DFT results

amorphous Al2O3 with 7.2 F/nm², reaction Al(NMe2)2* + F* + Ga(NMe2)3(g) → Al(NMe2)3* + GaF(NMe2)2(g) at a top Al atom (originally bonded to 2 O and 2 F), cell area 1.11 nm² / ωB97M-V//r2SCAN+rVV10 (remark: not checked against measurements; a state may be metastable; one patch of a glass that a learned potential made; the surface is metastable, as it has a lower form) / reaction energy of the ligand uptake step: 0.20 eV
amorphous HfO2 with 6.7 F/nm², reaction Hf(C2H5)3* + F* + C2H6(g) → Hf(C2H5)4* + HF(g) at a top Hf atom (originally bonded to 5 F and 1 O), cell area 1.19 nm² / RPBE//r2SCAN+rVV10 (remark: not checked against measurements; a state may be metastable; one patch of a glass that a learned potential made; the surface is metastable, as it has a lower form) / reaction energy of the ligand uptake step: 3.84 eV